First-principles data

compound & system & functional & remark & IR intensity per cell with the field normal to the surface [km/mol] \\
\hline
amorphous SiO2 surface carrying 4.1 × 10¹⁴ OH/cm² & band of the twist of CH2 bonded to C and N (mixed with the rock of CH3 bonded to C; the lower in wavenumber of 2 such; one mode per cell) at the reacting site before the step (O)2Hf(NEtMe)2* + H2O → (O)2Hf(NEtMe)(OH)* + HNEtMe (earlier: Hf(NEtMe)4 binds at O-H and loses NEtMe as HNEtMe, then the grafted group loses NEtMe as HNEtMe to another O-H), in-plane cell area of 1.5 nm² & rev-vdW-DF2 & not checked against measurements; one small patch, and a learned potential made the glass & 0.1 \\
Si(100)-(2×1), with one NH2 and one H on each dimer, and every NH2 on the same side of the row & band of the rock of NH2 bonded to Si (4 modes per cell) at the reacting site before the step N-H* + MoO2Cl2 → N-MoO2Cl* + HCl, 1.2 nm² cell & PBEsol & not checked against measurements & 0.0 \\
β-Si3N4(0001) with 6.0 NH2 and 6.0 NH per nm² & band of the rock of CH3 bonded to C (mixed with the rock of CH3 bonded to N; one mode per cell) at the reacting site after the step N-Hf(NH2)(NEtMe)2* + NH3 → N-Hf(NH2)2(NEtMe)* + HNEtMe (earlier: Hf(NEtMe)4 binds at N-H and loses NEtMe as HNEtMe, then NH3 replaces the grafted group's NEtMe with NH2, releasing HNEtMe), 1.5 nm² cell & r2SCAN+rVV10 & not checked against measurements; the product may have lower forms & 0.1 \\